Compound; System; Method; Remark; Quadrupole coupling C_Q of ¹¹⁵In [MHz]
a-InGaZnO₄ (low density, 4.75 g/cc); "In atom (bonded to 5 O; to 6 O without the defect; 2.56 Å from the defect) at an O vacancy holding two H (charge +2; as one H on metal and a hydroxyl; the missing O was bonded to 2 In, 1 Ga and 1 Zn; nearest metals Ga at 1.9 Å, In at 2.2 Å, In at 2.6 Å, Zn at 2.6 Å and Zn at 3.5 Å)"; HSE06 on r²SCAN geometries; "such values missed their lab check, which had only other elements; a learned potential made the glass"; 265